Calculated properties

crystal & symmetry & case & theory & remark & volume [Å³ per atom] \\
\hline
tetragonal La5Cd2Sn & I4/mcm & -1.2% isotropic strain within the (001) plane & HSE12s & - & 32.8 \\
CsHgGaF6 & P312 & - & OFR2 & - & 19.3 \\
monoclinic La4Zn4InGa3 & Pm & - & PET-OMat-S (machine-learned potential) & - & 23.6 \\
trigonal HfNbS3Te & P3m1 & ε_[1-100] = -1.5%, uniaxial & rev-vdW-DF2 & - & 21.9 \\
orthorhombic In3BP4 & Amm2 & - & GGA-PBEsol & - & 21.5 \\
rhombohedral Ge3Pb3C4 & R3m & - & GGA-PBEsol & - & 17.2 \\
trigonal Cr3Fe2Pt & P3m1 & - & r²SCAN & doubtful & 13.5 \\
tetragonal CaCu2O2 & I41/amd & - & vdW-DF3-opt2 & - & 13.0 \\